Calculated properties

MoW3Ta3LaS14 (P-6, hexagonal), no spin | r²SCAN+rVV10 | ρ 6.38 g cm⁻³ | E_coh per atom 5.89 eV atom⁻¹
Sn2RbGe3 (C2/m, monoclinic) | DFT-r2SCAN | ρ 5.44 g cm⁻³ | E_coh per atom 3.20 eV atom⁻¹ | total density of states (TDOS) at EF 0.216 per eV per atom
BeSrF4 (P2_1/c, monoclinic) | DFT-r2SCAN | ρ 3.88 g cm⁻³ | ΔE vs. competing phases 7 meV per atom | E_coh per atom 5.44 eV atom⁻¹
diaspore (AlO2H) | r²SCAN+D4 | ρ 3.42 g cm⁻³; vs experimental value: density 3.44 g/cm³ (diaspore, printed as specific gravity)
ZnO (Cmcm, orthorhombic) | DFT-r2SCAN | ρ 6.47 g cm⁻³ | ΔE vs. competing phases 122 meV per atom | E_coh per atom 3.64 eV atom⁻¹; vs experimental value: ZnO (P63mc): cohesive energy 174 kcal/mol (four-coordinate structure); ZnO (zincite, P63mc): density 5.6 g/cm³
ordered In0.5Al0.5Sb0.125As0.875 (P1, triclinic) | r²SCAN+rVV10 | ρ 4.85 g cm⁻³ | E_coh per atom 3.55 eV atom⁻¹
β-CsBiS2 (P21/c) | DFT-r2SCAN | ρ 4.86 g cm⁻³ | E_coh per atom 3.11 eV atom⁻¹
Mn2Hf (P6_3/mmc, hexagonal) | DFT-r2SCAN | ρ 10.08 g cm⁻³ | ΔE vs. competing phases -76 meV per atom | E_coh per atom 4.46 eV atom⁻¹ | total density of states (TDOS) at EF 0.49 per eV per atom
Hf3Si4AsTe (Cmcm, orthorhombic) | DFT-r2SCAN | ρ 8.65 g cm⁻³ | ΔE vs. competing phases 28 meV per atom | total density of states (TDOS) at EF 0.21 per eV per atom
NbCsO3 (Pbcm, orthorhombic) | DFT-r2SCAN | ρ 4.33 g cm⁻³ | ΔE vs. competing phases 108 meV per atom | E_coh per atom 5.75 eV atom⁻¹
NaSrAlH2F4 (P3) | r²SCAN+rVV10 | ρ 3.43 g cm⁻³ | ΔE vs. competing phases 35 meV per atom | E_coh per atom 4.37 eV atom⁻¹
V4CrAl4Ga2SiO24 (P1, triclinic) | DFT-r2SCAN | ρ 3.56 g cm⁻³ | ΔE vs. competing phases 26 meV per atom | E_coh per atom 5.81 eV atom⁻¹